First-principles data

Compound  Space group  Case  Theory  Remark  Effective activation energy for diffusion via Re interstitials along the b axis at 300 °C (formation + migration) [eV]
orthorhombic ReAl₆  Cmcm  0.2 at.% Re-rich  RPBE + dilute-defect thermodynamics  the same calculation in r2SCAN missed its lab check on diffusion in compounds; a lower path may exist  2.47